According to MACE-MPA-0 (machine-learned potential), yttrium manganese tin germanide (YMn₆Sn₂Ge₄) (P6̄m2) has a volume of 16.0 Å³ per atom.
According to DFT (PBE), the (100) surface of Sc4InN5 (C2/m) (13.8 Å film) (remark: doubtful: it includes the strain energy of another functional's geometry) has a surface energy of 3.28 J/m².
At the r2SCAN+rVV10 level, the Sb(Se) defect (site 3 of 3) in Nb1 Se3 Te1 W1 (P3m1) (1 in every 12 substituted) (remark: doubtful: the average over energy may be far from the value at the Fermi level itself, and can even change the other way) shows a density of states within about 0.4 eV of the Fermi level of 0.549 states/eV per atom.
At the DFT (PBE) level, zirconium tantalum carbide (ZrTa₅C₆) (C2/m) shows a formation energy of -0.71 eV per atom.
According to DFT (PBE), the Hg(Ga) defect in A15 V₃Ga (Pm3̄n) (with 25% mercury) has a lattice constant a of 4.829 Å, a mean distance from the doped site to its 12 nearest neighbours of 2.793 Å and a change in volume per atom of 2.681 %.
According to MACE-MPA-0 (machine-learned potential), Bi substituting for Ge in WGe2 (I4/mmm) (1 in 18) has a substitution energy of 2.50 eV.
According to HSE06@PBE, wolframite-type ZnWO₄ has a calculated band gap of 4.65 eV.
According to PBE+D3(BJ), a sheet of WSSe (Cm) (2 layers) has a hole mass (harmonic mean over directions) of 0.880 m_e.
At the DFT-LDA level, a (100)-oriented surface of KZnBi intermetallic (P4/nmm) (4.7-Å-thick slab) shows a work function of 3.10 eV.
According to WC, a (010) film of CaMgSi (about 9 Å thick, with Pb for the outermost Mg) has a density of states within about 0.2 eV of the Fermi level of 0.202 states/eV per atom.
At the r2SCAN+D3(BJ) level, Al1 As1 In2 Sb2 (100) (Imm2) (4.4-Å-thick slab) shows an electron affinity of 3.67 eV.
According to DFT (PBEsol), the neutral Fᵢ defect in 2H-SiC (Si-rich environment, 48 atoms per supercell) has a formation energy of 1.85 eV.
At the r2SCAN meta-GGA level, N substituting for O in MgZn3O4 (I222) (under -1.5% of biaxial strain in the (100) plane, 1 in 16) shows a net spin moment of the cell of 1 μB and a largest spin moment on one atom of 0.525 μB.
At the DFT (PBE) level, a (010)-oriented surface of SrPb intermetallic (Cmcm) (12.4-Å-thick slab) shows a surface energy of 0.31 J/m².
According to rVV10, a 2D sheet of Mo1 S4 Se2 W2 (Cm) (2 layers thick) (remark: doubtful) has an ionization energy of 5.66 eV.
At the DFT (PBE) level, Hf1 S1 Se1 (R3m) shows a calculated widest gap near the Fermi level of 0.344 eV and a calculated gap between filled and empty levels of 0.344 eV.
At the DFT-LDA level, chalcopyrite MgGeAs₂ (110) (4.2-Å-thick slab) shows a surface energy of 0.67 J/m².
At the MS2 level, O3 Pb1 S1 (Pnma) shows a calculated band gap of 4.06 eV.
At the HSE06 hybrid DFT level, B2 N1 P1 (112̄0) (R3m) (7.3-Å-thick slab) shows an ionization energy of 5.51 eV.
According to HSE06@PBE, a 2D sheet of Mo1 S1 Se1 (Cm) (layer count 1) has a calculated smallest direct gap of 2.005 eV.
At the r2SCAN+D3(BJ)-ATM level, a sheet of PtSeTe (P3m1) (4 layers) shows a calculated band gap of 0.00 eV.
At the DFT (PBE) level, ordered GaP₀.₇₅As₀.₂₅ (Pmm2) shows a calculated band gap of 1.16 eV. In the lab, GaP0.75As0.25 (alloy, F-43m) shows a band gap of 2.12 eV (300 K, indirect, single-crystal epitaxial film, optical measurement).
According to HSE06@PBE, the (11-20) surface of Zn3STe2 (P3m1) (6.2 Å film) has a calculated smallest direct gap of 2.771 eV.
At the DFT (PBEsol) level, the N(O) defect (site 5 of 6) in ordered W₀.₇₅Mo₀.₂₅O₃ (P4mm) (with 4.17% nitrogen) (remark: doubtful: the moment doesn't fit the electron count, so bands are partly filled on this k-mesh) shows a net spin moment of the cell of 0.777 μB and a largest spin moment on one atom of 0.083 μB.